In7P6Sb (space group Cm), Pb substituting for In (site 5 of 7), 1 in 21 by AM05 → calculated HOMO-LUMO gap 0.000 eV
ordered In₀.₃₇₅Ga₀.₆₂₅Sb (space group P3m1, #156), neutral In vacancy (site 3 of 3), 48-atom supercell by GGA-PBEsol (remark: doubtful: the moment doesn't fit the electron count, so bands are partly filled on this k-mesh) → calculated HOMO-LUMO gap 0.000 eV
ilmenite-type LiNbO₃, Ba-for-Nb substitution, 1/8 substitution by DSH → calculated HOMO-LUMO gap 4.206 eV, total spin magnetic moment of the cell 3 Bohr magnetons, highest spin moment of any atom 0.643 Bohr magnetons
AuAgF₆ (space group R3̄, #148), Hg-for-Au substitution, 1/4 substitution by HSE (remark: doubtful: the moment doesn't fit the electron count, so bands are partly filled on this k-mesh) → calculated HOMO-LUMO gap 0.000 eV, total spin magnetic moment of the cell 1.501 Bohr magnetons, highest spin moment of any atom 0.461 Bohr magnetons
Ag₃CuO₂ (space group R3̄m, #166), F-for-O substitution, 1/8 substitution by PBEsol+D3(BJ) → calculated HOMO-LUMO gap 0.000 eV
SnGe₇Si₄ (space group Pm, #6), neutral Si-on-Ge antisite (site 1 of 7), 24-atom supercell by GGA-PBEsol → calculated HOMO-LUMO gap 0.000 eV
K₂ZnPo₂ (space group Ibam, #72), neutral Zn vacancy, 30-atom supercell by LC-ωPBE → calculated HOMO-LUMO gap 5.215 eV
Cs₂PtP₂ (space group C2/c, #15), Se-for-P substitution, 1/12 substitution by PBE0 → calculated HOMO-LUMO gap 1.726 eV, total spin magnetic moment of the cell 1 Bohr magnetons, highest spin moment of any atom 0.273 Bohr magnetons